Calculated properties

optB88-vdW//rev-vdW-DF2 run on splitting of adsorbed CH2N into adsorbed HCN and one hydrogen adatom on the Al-terminated (001) face of theta-phase CuAl2 precovered with nitrogen at an areal density of 8.2 atoms/nm², 1.46 nm² surface supercell (remark: the same calculation in rev-vdW-DF2 missed its lab check on clean surfaces' barriers; the layer has a lower arrangement that the search missed; the surface itself rearranges; the layer rearranges into a higher form than its reference, and a lower one may exist; the search may have missed a lower arrangement of the layer; may include a further rebuilding of the surface) finished: coverage-induced shift of the transition-state energy from its clean-surface value, both relative to the gas phase = -0.58 eV
RPBE//rev-vdW-DF2 run on reaction Co(iPr-dad)2* → Co(CH3CH(CH3)NCHCNCH(CH3)CH3)(iPr-dad)* + H* on Co/Si-terminated CoSi(100) precovered with 10.2 H per nm², 1.56 nm² cell, iPr-dad: 1,4-diisopropyl-1,4-diazabutadiene (remark: it binds differently on the clean surface) finished: coverage-induced shift of the transition-state energy from its clean-surface value, both relative to the gas phase = 1.58 eV
rev-vdW-DF2 run on the reaction Mo((CH3)3CN)2Cl2* + H* → Mo((CH3)3CN)2Cl* + HCl* on Mo(110) precovered with 11.4 H per nm², 1.75 nm² cell (remark: this method missed its lab check on clean surfaces' barriers; the clean surface was searched harder than the layer; only an estimate, as no saddle converged; the clean surface's cell may differ in width; the clean surface's value is doubtful) finished: coverage-induced shift of the transition-state energy from its clean-surface value, both relative to the gas phase = 1.72 eV
RPBE//rev-vdW-DF2 run on the reaction SiH2I2* → SiHI2* + H* on Si-terminated PtSi(011) (axes b < a < c) precovered with 3.8 CH3 per nm², 1.58 nm² cell (remark: it binds differently on the clean surface) finished: coverage-induced shift of the transition-state energy from its clean-surface value, both relative to the gas phase = -0.39 eV
optB88-vdW//rev-vdW-DF2 run on the reaction SiH3Cl* → SiH3* + Cl* on Ni/Si-terminated NiSi(111) precovered with 2.6 PF3 per nm², 1.16 nm² cell (remark: the same calculation in rev-vdW-DF2 missed its lab check on clean surfaces' barriers; the clean surface was searched harder than the layer) finished: coverage-induced shift of the transition-state energy from its clean-surface value, both relative to the gas phase = 0.02 eV
optB88-vdW//rev-vdW-DF2 run on elementary step Nb(CH3)3Cl2* → Nb(CH2)(CH3)2Cl2* + H* on the Si termination of NbSi2(10-12) at 5.2 nm⁻² I precoverage, 1.53 nm² surface supercell (remark: the same calculation in rev-vdW-DF2 missed its lab check on clean surfaces' barriers; it binds differently on the clean surface) finished: coverage-induced shift of the transition-state energy from its clean-surface value, both relative to the gas phase = 1.64 eV
rev-vdW-DF2 run on the reaction CH3CH2OH* → CH2CH2OH* + H* on Rh(111) precovered with 2.5 Me-amd per nm², 1.57 nm² cell, Me-amd: N,N'-dimethylacetamidinate (remark: this method missed its lab check on clean surfaces' barriers; it binds differently on the clean surface; the clean surface's cell may differ in width) finished: coverage-induced shift of the transition-state energy from its clean-surface value, both relative to the gas phase = 0.17 eV
RPBE//rev-vdW-DF2 run on dissociation of adsorbed (CH3)3CNH2 into CH3C(CH2)(CH3)NH2* and H* on Ru(0001) bearing 1.3 2,3-dimethyl-1,3-butadiene per nm², 1.59 nm² cell, dmbd: 2,3-dimethylbutadiene (remark: the clean surface's cell may differ in width) finished: coverage-induced shift of the transition-state energy from its clean-surface value, both relative to the gas phase = 0.26 eV